Computed values

1. α-cristobalite SiO2(101) with 4.9 single silanols per nm², reaction Al-O-H* + SiMe3(NMe2) → Al-O-SiMe3* + HNMe2 (next cycle's ligand exchange; following O-H* + AlMe3 → O-AlMe2* + CH4 and then O-AlMe2* + H2O → O-AlMe(OH)* + CH4 and then O-AlMe(OH)* + H2O → O-Al(OH)2* + CH4; the grafted Al is bonded to one O and one OH of the surface), 1.63 nm² cell: r2SCAN+rVV10 (remark: not checked against measurements; includes a rearrangement of the surface; the starting surface has a lower form) energy change on reactant adsorption (adsorbed minus separated) -1.27 eV